First-principles data

Formula	Space group	Case	Theory	Remark	Result
dried amorphous SiO2 substrate with exposed, strained silicon sites and 1.4 × 10¹⁴ free OH groups per cm²	-	C atom (bonded to 2 H, O and C) of intact adsorbed BuOH, coverage 0.69 per nm²	r2SCAN+rVV10	one small patch, and a learned potential made the glass; the surface is metastable, as it has a lower form	C–H bond length 1.09 Å; C–O bond length 1.49 Å; bonded C–C distance 1.51 Å; height above the topmost non-hydrogen atom of the adsorbate-free surface 0.9 Å
low-density a-InGaZnO4 containing one V_O, ρ = 5.53 g cm⁻³	-	mean over 3 sites with 3 In + 1 Ga around the O site, Fermi level at the conduction band minimum, against ½O2	HSE	a learned potential made the glass; not checked against measurements; some of its traps are shallow in r2SCAN, and may ionise in a larger cell	ΔEf (charge 0) 3.02 eV
diamond cubic Si	#227	Sn-H pair (Sn(Si)–H(i)), charge 0, spin 1/2, about C3v symmetry, nucleus: Si with 4 Si at 2.34 to 2.36 Å and 1 H at 2.69 Å, 3.84 Å from the atom with the most spin, mean of 3 alike	PBEsol on HSE06 geometries	this charge is never the stable one; sensitive to the k-mesh; rough, as it's sensitive to the k-mesh; the isotropic part lacks core polarization	Si-29 contact hyperfine constant -19.9 MHz; ²⁹Si anisotropic HFCC A_aniso (A∥ = A_iso + 2A_aniso) -3.00 MHz
single W impurity on a lattice site in the uppermost plane of the stepped (10-15) surface of Ru	-	-	RPBE on rescaled rev-vdW-DF2 geometries	the same calculation in rev-vdW-DF2 missed its lab check on pure metals	ΔE_sub (W from W(s), Ru to Ru(s)) 0.10 eV; energy of segregation from the corresponding site 3.9 Å deep to this site (negative if favorable) 0.45 eV
clean Mo(110)	-	Mo(C6H6)2 adsorbed, 1.12 nm² cell	r2SCAN+rVV10	crowded by its periodic images; the adsorbed molecule has a nearly broken bond	min. d(Mo···Mo) between adsorbate and surface 2.44 Å; minimum C(molecule)–Mo(surface) distance 2.16 Å; Δd_max(Mo–C)/d0 upon adsorption 128 %; Bader net charge of the adsorbate -2.13 e